DFT results

SiOCH model surface of methylated a-SiO2 (2.8 Si-CH3/nm², 1.4 OH/nm²), reaction O-H* + MoOCl4 → O-MoOCl3* + HCl, 1.45 nm² surface unit cell by optB88-vdW//r2SCAN+rVV10 (remark: r2SCAN+rVV10 missed its lab check on barriers; one patch of a glass that a learned potential made; the slab may have a lower form) => ΔE‡ (from the adsorbed state) 0.68 eV, ETS relative to the separated reactants -0.18 eV
(111) surface of silicon with one H atop every top-layer Si atom, etch step (*Si)SiF3 → *SiF + SiF2(g) (SiF2 leaving; once the site has reacted with 2 HF), surface unit cell of 1.15 nm² by HSE06-D3(BJ)//r2SCAN+rVV10 with a ωB97M-V cluster correction (remark: r2SCAN+rVV10 missed its lab check on barriers) => activation barrier 2.35 eV, reverse activation energy from the adsorbed products 0.95 eV